Simulation summary

Within r2SCAN, SrPtO3 (Cmcm) (at 300 K) is found to have an ω at 50% κph accumulation of 98 cm^-1 and an ω at 90% κph accumulation of 223 cm^-1.